LDA predicts that CsKAg2Te2 (P-3m1) (remark: doubtful: it includes the strain energy of another functional's geometry) has a ΔE_f of -0.59 eV atom⁻¹. LDA predicts that Ba3GaO (#221) has a ΔE_f of -1.26 eV atom⁻¹. HSE06 predicts that CoAl4 (R-3m) has a ΔE_f of -0.10 eV atom⁻¹. Experimentally, CoAl4 (γ) has a formation enthalpy of -161 kJ/mol, or -0.334 eV/atom. HSE06 predicts that Ga5N2As3 (#160) has a ΔE_f of -0.12 eV atom⁻¹. MACE-MPA-0 (machine-learned potential) gives In2Au2Sn (#164) a ΔE_f of -0.17 eV atom⁻¹. r2SCAN predicts that Ra3SrSe4 (#65) has a ΔE_f of -2.25 eV atom⁻¹. r2SCAN gives AuCuIn2Te4 (#121) a ΔE_f of -0.33 eV atom⁻¹. mBEEF predicts that PdSnSb2 (Cmmm) has a ΔE_f of -0.23 eV atom⁻¹. PBEsol predicts that Ga4AlN4Sb (#160) has a ΔE_f of -0.49 eV atom⁻¹. rMS-RPBEl gives Ni6Ga4AlSi (#139) (remark: doubtful: it includes the strain energy of another functional's geometry) a ΔE_f of -0.47 eV atom⁻¹. LAK predicts that Sr2PbO4-type Cd2SnO4 (remark: doubtful: it includes the strain energy of another functional's geometry) has a ΔE_f of -1.67 eV atom⁻¹. PET-OMAD-S (machine-learned potential) gives LaNbSi3 (P63/mmc) a ΔE_f of -0.66 eV atom⁻¹. PBEsol predicts that TaZnGaSi (#119) has a ΔE_f of -0.18 eV atom⁻¹. r2SCAN+SOC predicts that Tl2AsBi (#122) (remark: doubtful: it includes the strain energy of another functional's geometry) has a ΔE_f of 0.10 eV atom⁻¹. PBEsol gives ordered Hg0.8Mg0.2S (#166) a ΔE_f of -0.33 eV atom⁻¹. vdW-DF-cx gives Li2ZnCl4 (#111) a ΔE_f of -1.66 eV atom⁻¹. MACE-MPA-0 (machine-learned potential) predicts that Co3ZnC (#221) has a ΔE_f of -0.03 eV atom⁻¹. LDA gives Ta5NbAs2P4 (#1) (remark: doubtful: it includes the strain energy of another functional's geometry) a ΔE_f of -0.88 eV atom⁻¹. PBEsol predicts that Hf2ZrPtS8 (#12) has a ΔE_f of -1.22 eV atom⁻¹. HSE06 gives NaCu2PSe3S (#8) a ΔE_f of -0.50 eV atom⁻¹. optB88-vdW predicts that Au2CS3 (#11) has a ΔE_f of 0.09 eV atom⁻¹. MS1 gives LaPtGe (#194) (remark: doubtful: it includes the strain energy of another functional's geometry) a ΔE_f of -1.14 eV atom⁻¹. PET-MAD-S 1.6 (machine-learned potential) predicts that MgTiAuLi (#216) has a ΔE_f of -0.30 eV atom⁻¹. HSE06 gives ZrSnSe2Te2 (P2/m) (remark: doubtful: it includes the strain energy of another functional's geometry) a ΔE_f of -0.74 eV atom⁻¹. LAK predicts that CGe3 (#115) has a ΔE_f of 0.58 eV atom⁻¹. r2SCAN predicts that CoCu8 (#139) has a ΔE_f of 0.05 eV atom⁻¹. MACE-MPA-0 (machine-learned potential) gives InGaAlSb2As (Cc) a ΔE_f of -0.20 eV atom⁻¹. HSE06+D3(BJ) predicts that GaBr2 (#12) has a ΔE_f of -1.02 eV atom⁻¹. MS-B86bl predicts that In2Ga2PAs3 (#25) has a ΔE_f of -0.27 eV atom⁻¹. rVV10 predicts that GeCl4 (#121) has a ΔE_f of -1.06 eV atom⁻¹. r2SCAN+SOC predicts that BeHg7SSe7 (#156) has a ΔE_f of -0.30 eV atom⁻¹. LDA gives V2RhC (#166) (remark: doubtful: it includes the strain energy of another functional's geometry) a ΔE_f of -0.52 eV atom⁻¹.